Within HSE06 on r2SCAN geometries, an O atom (bonded to 1 In, 1 Ga and 2 Zn; 3.05 Å from the defect) at an O vacancy (charge +2; the missing O was bonded to 2 Ga and 1 Zn; nearest metals Ga at 2.3 Å, Zn at 2.6 Å, Ga at 3.0 Å, Ga at 3.4 Å and Zn at 3.4 Å) in non-crystalline InGaZnO4 (remark: such values missed their lab check; a learned potential made the glass) is found to have a NQCC C_Q for ¹⁷O of -1.39 MHz.
Within LAK on r2SCAN geometries, an O atom (bonded to 2 In and 1 Ga; 3.04 Å from the defect) at interstitial H (charge -1; as H on metal; nearest metals In at 2.0 Å, Ga at 2.1 Å, In at 2.2 Å, Ga at 2.6 Å and Ga at 3.0 Å) in amorphous indium gallium zinc oxide with an atomic ratio of In:Ga:Zn = 2:2:1 (remark: such values missed their lab check; a learned potential made the glass; usually not the lowest form at this charge) is found to have a NQCC C_Q for ¹⁷O of 5.06 MHz.
An O atom (bonded to 4 In; 3.26 Å from the defect) (the lower in coupling of 2 such) at interstitial H (charge +1; as a hydroxyl; nearest metals In at 2.4 Å, In at 2.6 Å, In at 2.7 Å, In at 2.7 Å and Ga at 2.9 Å) in amorphous In-Ga-O with In:Ga = 2:1 was studied in LAK on r2SCAN geometries (remark: such values missed their lab check; a learned potential made the glass), where its NQCC C_Q for ¹⁷O equals -1.87 MHz.